{"compound": "PdNiGe(001) surface", "space_group": "P4/nmm", "system": "6.2 Å thick", "method": "SevenNet-l3i5 (machine-learned potential)", "specific surface energy [J/m2]": 1.19}
{"compound": "Ru5Rh(100) surface", "space_group": "C2/m", "system": "19.6 Å thick", "method": "DFT-PBE", "remark": "doubtful: it includes the strain energy of another functional's geometry", "specific surface energy [J/m2]": 2.55}
{"compound": "NiCu5(001) surface", "space_group": "P2/m", "system": "18.7 Å thick", "method": "EAM (force field)", "specific surface energy [J/m2]": 1.46}
{"compound": "HgZn5Te6(010) surface", "space_group": "Cm", "system": "13.0 Å thick", "method": "PBEsol+D3", "remark": "doubtful: it includes the strain energy of another functional's geometry", "specific surface energy [J/m2]": 0.50}
{"compound": "AgAlTe2(110) surface", "space_group": "I-42d", "system": "6.6 Å thick", "method": "DFT-PBEsol", "remark": "doubtful: it includes the strain energy of another functional's geometry", "specific surface energy [J/m2]": 0.31}
{"compound": "Cu2O", "space_group": "Pn-3m", "system": "(111) surface, 10.0 Å film", "method": "vdW-DF-cx", "remark": "doubtful: it includes the strain energy of another functional's geometry", "specific surface energy [J/m2]": 1.07}
{"compound": "Ga5AlN6(10-10) surface", "space_group": "P31m", "system": "14.4 Å thick", "method": "DFT-PBE", "specific surface energy [J/m2]": 1.65}
{"compound": "LuTaO4(010) surface", "space_group": "Pc", "system": "15.3 Å thick", "method": "DFT-PBE", "specific surface energy [J/m2]": 0.97}
{"compound": "ordered PbS0.75Te0.25(100) surface", "space_group": "C2/m", "system": "7.1 Å thick", "method": "DFT-PBE", "specific surface energy [J/m2]": 0.53}
{"compound": "TiVGe2Si2", "space_group": "F222", "system": "(110) surface, 10.3 Å film", "method": "DFT (LDA)", "remark": "doubtful: it includes the strain energy of another functional's geometry", "specific surface energy [J/m2]": 2.30}
{"compound": "zincblende CdSe(110) surface", "system": "10.9 Å thick", "method": "PBE+D4", "specific surface energy [J/m2]": 0.45}
{"compound": "Sc3Al2N5", "space_group": "I4/mmm", "system": "(110) surface, 4.3 Å film", "method": "DFT-PBE", "remark": "doubtful: it includes the strain energy of another functional's geometry", "specific surface energy [J/m2]": 1.04}